Computed values

GGA-PBEsol predicts that CdMg₂O₆Zn₃ [P31m] has a mean electron mass of 0.21 m_e.
PBE+D3 predicts that In4Ga4As3P5 [Amm2] has a mean electron mass of 0.05 m_e.
GGA-PBEsol gives ordered K₅AuAs₀.₅P₁.₅ [P3m1] a mean electron mass of 0.27 m_e.
DFT-LDA gives PbZnSe2 [R3m] a mean electron mass of 0.17 m_e.